Simulation summary

| Compound | Space group | Functional | Result |
|---|---|---|---|
| SiICl₂ | C2/m, No. 12 | r²SCAN+rVV10 | [10−1]-direction electron mass 1.3 m0; electron mass parallel to the b-axis 2.9 m0; electron effective mass m_e* at 8° to [101] 6.0 m0 |
| Ag2Au6Zn3 | C2/m | DFT (r2SCAN) | mean Bader charge on silver atoms 0.13 e; mean Bader charge on gold atoms -0.36 e; mean Bader charge on zinc atoms 0.62 e |